## zinc telluride, P(Te), defect with full tetrahedral symmetry, q = -1
PBEsol at r2SCAN's lattice results
mean distance from P to 4 Zn neighbours (for the defect's P, 64-site cell, one k-point): 2.330 Å